DFT results

When a neutral O-site vacancy (2-fold site) in monoclinic AuAsO3 [C2/m, No. 12] (30-atom simulation cell, with respect to the elemental phases) is calculated with HSE06 (remark: doubtful: it includes the strain energy of another functional's geometry), the formation energy is 3.25 eV.
We ran PBEsol on a neutral Sr-site vacancy in trigonal Sr6IrPt [P-31c, No. 163] (32-atom simulation cell, with respect to the elemental phases) and found that its formation energy is 2.31 eV.
We ran HSE06 on a neutral Mg-site vacancy (site 1 of 2) in monoclinic Mg2HfTiN4 [P2/m, No. 10] (32-atom simulation cell, with respect to the elemental phases) (remark: doubtful: it includes the strain energy of another functional's geometry) and found that its formation energy is 6.27 eV.
When neutral O at an interstitial site in tetragonal SrZr2Pt2 [I4/mmm, No. 139] (25-atom simulation cell, with respect to the elemental phases) is calculated with OFR2 (remark: doubtful: it includes the strain energy of another functional's geometry), the formation energy is -3.44 eV.